{"formula": "KSbO3", "sg": "R-3", "case": "+6.75% shear strain between [0001] and [11-20]", "xc": "MACE-MPA-0 (machine-learned potential)", "total energy per atom referenced to zero strain [meV per atom]": 5.276, "shear component of the stress tensor [GPa]": 1.590}
{"formula": "Pt3TeSSe4", "case": "two-dimensional structure, uniaxial strain of +0.8% parallel to the shortest primitive vector", "xc": "GGA-PBEsol", "total energy per atom referenced to zero strain [meV per atom]": 0.515, "2D uniaxial stress σ (positive in tension) [N/m]": 0.544}
{"formula": "AlN", "sg": "F-43m", "case": "+0.75% uniaxial strain along [111]", "xc": "PET-OMat-S (machine-learned potential)", "total energy per atom referenced to zero strain [meV per atom]": 0.733, "axial stress under uniaxial loading (tensile positive) [GPa]": 2.979}
{"formula": "thortveitite (Sc2Si2O7)", "sg": "C2/m", "case": "(001) biaxial strain, ε∥ = +2%, ε⊥ = 0", "xc": "PET-OMAD-S (machine-learned potential)", "total energy per atom referenced to zero strain [meV per atom]": 9.952, "direction-averaged in-plane stress σip (positive for tension) [GPa]": 6.641}
{"formula": "NiFe", "sg": "C2/m", "case": "-3% uniaxial strain along [010]", "xc": "PET-OMat-S (machine-learned potential)", "total energy per atom referenced to zero strain [meV per atom]": 8.378, "axial stress under uniaxial loading (tensile positive) [GPa]": -8.482}
{"formula": "Rb4Au7Sn2", "sg": "R-3m", "case": "+2.25% biaxial strain in the (11-20) plane, other dimensions held", "xc": "PET-OMAD-S (machine-learned potential)", "total energy per atom referenced to zero strain [meV per atom]": 7.783, "direction-averaged in-plane stress σip (positive for tension) [GPa]": 1.767}
{"formula": "ordered Na0.6Li0.4F", "sg": "R-3m", "case": "+1.5% uniaxial strain parallel to [0001]", "xc": "GGA-PBEsol", "total energy per atom referenced to zero strain [meV per atom]": 0.539, "axial stress under uniaxial loading (tensile positive) [GPa]": 1.444}
{"formula": "ordered SnS1.5Se0.5", "sg": "Imm2", "case": "(001) biaxial strain, ε∥ = +1.5%, ε⊥ = 0", "xc": "r²SCAN", "total energy per atom referenced to zero strain [meV per atom]": 3.113, "direction-averaged in-plane stress σip (positive for tension) [GPa]": 1.394}
{"formula": "TiO2", "sg": "Fd-3m", "case": "-1.2% equibiaxial strain in (001)", "xc": "GGA-PBEsol", "total energy per atom referenced to zero strain [meV per atom]": 1.446, "direction-averaged in-plane stress σip (positive for tension) [GPa]": -0.741}
{"formula": "Ni3Ag3Al2", "sg": "Pmm2", "case": "-2% equibiaxial strain in (001)", "xc": "PET-OMat-S (machine-learned potential)", "total energy per atom referenced to zero strain [meV per atom]": 5.102, "direction-averaged in-plane stress σip (positive for tension) [GPa]": -2.929}
{"formula": "Li2InSb", "sg": "P4/mmm", "case": "+0.8% equibiaxial strain in (001)", "xc": "PET-OMat-S (machine-learned potential)", "total energy per atom referenced to zero strain [meV per atom]": 0.602, "direction-averaged in-plane stress σip (positive for tension) [GPa]": 0.549}
{"formula": "ordered In0.5Ga0.5P0.5As0.5", "sg": "Pm", "case": "+2.4% equibiaxial strain in (100)", "xc": "GGA-PBEsol", "total energy per atom referenced to zero strain [meV per atom]": 7.820, "direction-averaged in-plane stress σip (positive for tension) [GPa]": 2.226}
{"formula": "quartz (SiO2)", "sg": "P3121", "case": "-1.5% equibiaxial strain in (0001)", "xc": "Vashishta (force field)", "total energy per atom referenced to zero strain [meV per atom]": 1.365, "direction-averaged in-plane stress σip (positive for tension) [GPa]": -1.179}
{"formula": "ordered GeS0.5Se0.5", "case": "two-dimensional structure, uniaxial strain of +4% parallel to the shortest primitive vector", "xc": "GGA-PBEsol", "total energy per atom referenced to zero strain [meV per atom]": 7.057, "2D uniaxial stress σ (positive in tension) [N/m]": 1.541}
{"formula": "ordered W0.5Mo0.5S2", "sg": "P-6m2", "case": "-2% equibiaxial strain in (0001)", "xc": "LDA", "total energy per atom referenced to zero strain [meV per atom]": 14.13, "direction-averaged in-plane stress σip (positive for tension) [GPa]": -6.613}
{"formula": "Co4GeSi3", "sg": "R3", "case": "-1.5% biaxial strain in the (0001) plane", "xc": "GFN1-xTB (tight binding)", "total energy per atom referenced to zero strain [meV per atom]": 4.332, "direction-averaged in-plane stress σip (positive for tension) [GPa]": -4.151}
{"formula": "ordered Sn0.5Ge0.5O2", "sg": "Cmmm", "case": "+2.4% uniaxial strain parallel to [010]", "xc": "rigid-ion Morse (force field)", "total energy per atom referenced to zero strain [meV per atom]": 8.235, "axial stress under uniaxial loading (tensile positive) [GPa]": 10.02}
{"formula": "ordered Sn0.5Ge0.5Se0.5Te0.5", "sg": "Pmm2", "case": "+0.75% equibiaxial strain in (001)", "xc": "GGA-PBE", "total energy per atom referenced to zero strain [meV per atom]": 0.856, "direction-averaged in-plane stress σip (positive for tension) [GPa]": 0.628}
{"formula": "AlCl3", "case": "sheet, +2% biaxial strain in its plane", "xc": "GGA-PBEsol", "total energy per atom referenced to zero strain [meV per atom]": 4.993, "average in-plane stress (tensile positive) [N/m]": 1.006}
{"formula": "zinc-blende AlP", "sg": "F-43m", "case": "+2% equibiaxial strain in (001)", "xc": "GGA-PBE", "total energy per atom referenced to zero strain [meV per atom]": 6.351, "direction-averaged in-plane stress σip (positive for tension) [GPa]": 2.361}
{"formula": "tetragonal ZrOS", "case": "-3% uniaxial strain parallel to [110]", "xc": "LDA", "total energy per atom referenced to zero strain [meV per atom]": 11.50, "axial stress under uniaxial loading (tensile positive) [GPa]": -9.550}
{"formula": "Ag2CdTl", "sg": "Pmm2", "case": "-3% [100] uniaxial strain, lateral dimensions fixed", "xc": "PET-MAD-S 1.6 (machine-learned potential)", "total energy per atom referenced to zero strain [meV per atom]": 4.643, "axial stress under uniaxial loading (tensile positive) [GPa]": -2.561}
{"formula": "Ge3Si3N8", "sg": "P-6", "case": "+0.5% uniaxial strain along [0001]", "xc": "PET-OMat-S (machine-learned potential)", "total energy per atom referenced to zero strain [meV per atom]": 0.367, "axial stress under uniaxial loading (tensile positive) [GPa]": 2.025}
{"formula": "ordered Hf0.5Zr0.5CuSi2", "sg": "P4mm", "case": "-2% equibiaxial strain in (001)", "xc": "PET-OMat-S (machine-learned potential)", "total energy per atom referenced to zero strain [meV per atom]": 9.807, "direction-averaged in-plane stress σip (positive for tension) [GPa]": -5.033}
{"formula": "Pb7Bi4Se13", "sg": "C2/m", "case": "-0.5% uniaxial strain parallel to [100]", "xc": "GFN1-xTB (tight binding)", "total energy per atom referenced to zero strain [meV per atom]": 0.098, "axial stress under uniaxial loading (tensile positive) [GPa]": -0.224}
{"formula": "ordered Sn0.5Si0.5C", "sg": "P63mc", "case": "-1.5% [0001] uniaxial strain, lateral dimensions fixed", "xc": "WC", "remark": "doubtful: it includes the strain energy of another functional's geometry", "total energy per atom referenced to zero strain [meV per atom]": 3.352}
{"formula": "ordered ZrS0.25Se1.75", "case": "two-dimensional structure, both in-plane lattice constants changed by +1.5%", "xc": "r²SCAN", "total energy per atom referenced to zero strain [meV per atom]": 4.887, "average in-plane stress (tensile positive) [N/m]": 1.216}
{"formula": "WMo6", "sg": "Fmmm", "case": "+1.5% equibiaxial strain in (001)", "xc": "PET-OMat-S (machine-learned potential)", "total energy per atom referenced to zero strain [meV per atom]": 9.010, "direction-averaged in-plane stress σip (positive for tension) [GPa]": 5.886}
{"formula": "ZnTe", "case": "+1% equibiaxial strain in (110)", "xc": "GGA-PBEsol", "total energy per atom referenced to zero strain [meV per atom]": 1.673, "direction-averaged in-plane stress σip (positive for tension) [GPa]": 0.955}
{"formula": "SnZrGe2Si2N8", "sg": "Pm", "case": "+3% biaxial strain in the (010) plane", "xc": "PET-OMAD-S (machine-learned potential)", "total energy per atom referenced to zero strain [meV per atom]": 23.36, "direction-averaged in-plane stress σip (positive for tension) [GPa]": 9.460}
{"formula": "Ru2P", "sg": "Pnma", "case": "(001) biaxial strain, ε∥ = +1%, ε⊥ = 0", "xc": "SevenNet-l3i5 (machine-learned potential)", "total energy per atom referenced to zero strain [meV per atom]": 3.652, "direction-averaged in-plane stress σip (positive for tension) [GPa]": 4.232}
{"formula": "ordered Hf0.25Zr0.75O2", "sg": "P-42m", "case": "+2% equibiaxial strain in (001)", "xc": "PET-OMat-S (machine-learned potential)", "total energy per atom referenced to zero strain [meV per atom]": 14.87, "direction-averaged in-plane stress σip (positive for tension) [GPa]": 10.00}